Simulation summary

[GFN1-xTB (tight binding)] YTi3N4 in Pm-3m, no. 221: lowest optical phonon at the zone centre (negative if imaginary) = 159.8 cm⁻¹
[rev-vdW-DF2] WMoSeTe3 in P3m1, -0.75% biaxial strain in the (0001) plane: lowest optical phonon at the zone centre (negative if imaginary) = 24.71 cm⁻¹
[PBE+D3(BJ)] gamma-GaSe, -1% equibiaxial strain in (0001): lowest optical phonon at the zone centre (negative if imaginary) = 55.05 cm⁻¹
[PBE] alpha-WO3 in P4/nmm, no. 129, -2% equibiaxial strain in (001): lowest optical phonon at the zone centre (negative if imaginary) = -131.2 cm⁻¹
[r2SCAN+D3(BJ)] InGaAlSb3 in P3m1, no. 156: lowest optical phonon at the zone centre (negative if imaginary) = 16.24 cm⁻¹
[PBE] BaAlGe in P-6m2, no. 187, +0.75% equibiaxial strain in (0001): lowest optical phonon at the zone centre (negative if imaginary) = 48.91 cm⁻¹
[PET-OMAD-S (machine-learned potential)] Ga2Al3Sb4As in R3m: lowest optical phonon at the zone centre (negative if imaginary) = 33.26 cm⁻¹
[MACE-MPA-0 (machine-learned potential)] Nb2C in P-3m1, no. 164, +0.5% equibiaxial strain in (0001): lowest optical phonon at the zone centre (negative if imaginary) = 151.5 cm⁻¹
[PBEsol] Al2AgCu in P-6m2: lowest optical phonon at the zone centre (negative if imaginary) = 63.63 cm⁻¹
[SevenNet-0 (machine-learned potential)] ScTaO4 in P21/c: lowest optical phonon at the zone centre (negative if imaginary) = 70.13 cm⁻¹
[EAM (force field)] PtPdNi2 in P4mm: lowest optical phonon at the zone centre (negative if imaginary) = 96.21 cm⁻¹
[PET-OMat-S (machine-learned potential)] TaAs in I41md, no. 109, +0.8% equibiaxial strain in (001): lowest optical phonon at the zone centre (negative if imaginary) = 121.3 cm⁻¹